trigonal Al3Mo2Zn9 (space group P-3m1); r2SCAN; density of states within about 0.4 eV of the Fermi level: 0.261 states/eV per atom
monoclinic CS5Y5 (space group C2/m); r2SCAN; density of states within about 0.4 eV of the Fermi level: 0.200 states/eV per atom
monoclinic AgGe2Sr2 (space group C2/m), neutral interstitial carbon (C_{i}), cell size N_atoms = 30; HSE06; density of states within about 0.4 eV of the Fermi level: 0.264 states/eV per atom
triclinic Ag4Sr9YZn2 (space group P1), short dopant–dopant distance; r2SCAN; density of states within about 0.4 eV of the Fermi level: 0.815 states/eV per atom